Calculated properties

Q: What does DFT-PBEsol give for ordered KI$_{1.5}$Br$_{0.5}$ (space group C2/m, monoclinic) (remark: doubtful: the cell and its end members may not have kept one structure)?
A: The enthalpy of mixing ΔH$_{mix}$ from the C2/m end members KBr$_{2}$ and KI$_{2}$ is 48.27 meV/atom.